ordered GaSe0.75S0.25 (space group P6_3mc)
functional: rev-vdW-DF2
electron band mass: 0.13 m₀

KSrSb (space group P4/nmm)
functional: AM05
formation energy: -0.80 eV atom⁻¹

NaEuAg2Cu2Ge4 (space group C222)
functional: DFT-PBEsol
density ρ: 7.237 g/cm^3
average distance from each atom to its closest neighbor: 2.631 Å
lattice parameter along the a axis: 5.983 Å
lattice parameter b: 10.50 Å
unit-cell parameter c: 5.907 Å
mean distance d_avg of the 16 nearest atoms from the Na site: 3.292 Å

Co21Ga2B6 (space group Fm-3m)
functional: DFT-PBEsol
net spin moment: 0.71 μB per atom

RaSb2O6 (space group P-31m), biaxially strained by -1.5% in the (0001) plane
functional: hybrid DFT (HSE06)
computed direct gap Eg,dir: 5.035 eV
strain-induced change in total energy: 6.458 meV per atom
half-trace of the in-plane stress tensor (compression negative): -4.125 GPa

CuO (space group Cmce), under uniaxial strain of -0.5% in the [100] direction
functional: DFT-PBEsol
density of electronic states g(E) within roughly 0.2 eV on either side of the Fermi level: 0.753 states/eV per atom
strain-induced change in total energy: 0.141 meV per atom
uniaxial stress (+ tensile, − compressive): -1.079 GPa

MgPb4S3Se2 (space group R3m)
functional: DFT (r2SCAN)
atomic volume: 33.1 Å^3/atom

ZnIn4Sb4S (space group R3m)
functional: DFT (r2SCAN)
atomic volume: 32.4 Å^3/atom

Zn2Fe3Ge (space group R-3m), uud spin arrangement
functional: PBEsol+SOC
net spin moment: 0.23 μB per atom

RuNi2AlC (space group P4/mmm)
functional: DFT (LDA)
atomic volume: 10.8 Å^3/atom

Pd2AuTe6 (space group P-31m)
functional: PET-OMAD-S (machine-learned potential)
remark: without LO-TO splitting
highest Γ-point phonon frequency: 176 cm^-1

Ni3Ag2PtCu9 (space group Cm)
functional: PET-OMat-S (machine-learned potential)
formation energy: 0.09 eV atom⁻¹

LaY2In3Se6 (space group C2/c)
functional: PET-OMat-S (machine-learned potential)
polycrystalline shear modulus in the Voigt-Reuss-Hill approximation: 19.79 GPa
Hill Young's modulus EH: 49.94 GPa
maximum zone-centre phonon frequency ω_max of the modelled cell: 180.1 cm^-1
ΔE relative to the C2/m ordered structure (67% unlike pairs): 0.075 meV per atom
Voigt-Reuss-Hill Poisson ratio ν_VRH: 0.262
longitudinal wave speed cL in a polycrystal: 3.425 km s⁻¹

Co2Ga2Se5 (space group P-3m1)
functional: DFT (LDA)
remark: doubtful
bulk modulus: 52 GPa

Sr2MnWO6 (space group P2_1/c), biaxially strained by +2.4% in the (100) plane
functional: DFT-PBEsol
remark: not the ground state
net spin moment: 0.50 μB per atom

Mg2YBiO6 (space group R3)
functional: DFT (r2SCAN)
remark: doubtful
harmonic average of the effective mass of holes over crystal directions: 3.702 m₀

PbZn3S3Te (space group R3m)
functional: PET-OMat-S (machine-learned potential)
atomic volume: 25.0 Å^3/atom

SnMn2SeS2 (space group C2/m)
functional: DFT-PBEsol
remark: not the ground state
formation energy: -0.43 eV atom⁻¹

ordered Al0.5Ga0.5Te (space group Cm), biaxially strained by +1.5% in the (001) plane
functional: rVV10
remark: doubtful: the gap is so narrow that the bands may be inverted
harmonic average of the effective mass of holes over crystal directions: 0.103 m₀

TiHfCN (space group R3m)
functional: PET-OMat-S (machine-learned potential)
atomic volume: 11.1 Å^3/atom

ZrPdCuIn (space group P-43m)
functional: DFT (r2SCAN)
density of electronic states g(E) within roughly 0.4 eV on either side of the Fermi level: 0.385 states/eV per atom

MgCdPbHgSe4 (space group I-4), at 6 GPa
functional: PBE0
computed bandgap: 2.32 eV

Ca3Ni8In (space group R3m), at 5 GPa
functional: SG4
atomic volume: 13.8 Å^3/atom

Co3PtCu2 (space group Amm2)
functional: DFT (r2SCAN)
remark: doubtful: it includes the strain energy of another functional's geometry
formation energy: 0.02 eV atom⁻¹

Mn3Si2 (space group R-3m)
functional: AM05
computed bandgap: 0.00 eV

ScNbP2 (space group P4/mmm)
functional: DFT-PBEsol
density of electronic states g(E) within roughly 0.2 eV on either side of the Fermi level: 0.520 states/eV per atom
average band velocity magnitude at EF: 6.180 10⁵ m/s

Rb2K2Ag2AsP (space group P1), P1-type order, 50% pairs of dissimilar atoms
functional: DFT-PBEsol
atomic volume: 29.5 Å^3/atom

CrCo7 (space group P4/mmm), biaxially strained by -3% in the (001) plane
functional: DFT (r2SCAN)
density of electronic states g(E) within roughly 0.2 eV on either side of the Fermi level: 0.928 states/eV per atom
electron spin polarization in an energy window around EF: 1.12 %
maximum local spin moment: 2.432 μB

ZrRuCo4 (space group F-43m)
functional: DFT (r2SCAN)
net spin moment: 1.23 μB per atom

MgTl2P2 (space group P6_3/mmc)
functional: hybrid DFT (HSE06)
remark: doubtful: it includes the strain energy of another functional's geometry
formation energy: -0.06 eV atom⁻¹

Pd4Ag2Hg (space group Immm)
functional: DFT (LDA)
remark: doubtful: it includes the strain energy of another functional's geometry
formation energy: -0.20 eV atom⁻¹

hcp Hf (space group P6_3/mmc)
functional: WC+SOC
remark: doubtful
average band velocity magnitude at EF: 3.335 10⁵ m/s